First-principles data

crystal  case  method  remark  distance from Hf to its nearest bonded O neighbour [Å]  longest Hf–O bond length [Å]  Hf-N bond distance [Å]  substrate–adsorbate bond distance d(Hf–Cl) [Å]
aminated m-HfO2(001) with 3.8 bridging NH2/nm² and 3.8 bridging OH/nm²  surface Hf atom (bonded to 5 O and N, and to Cl of the adsorbate; 1.2 Å below the adsorbate-free surface's top heavy atom) beside reacted Cl2 (split into Cl (on Hf) and Cl (on N)), 0.95 nm⁻² coverage  r²SCAN+rVV10  the surface is metastable, as it has a lower form; other products may be lower  2.04  2.23  2.26  2.57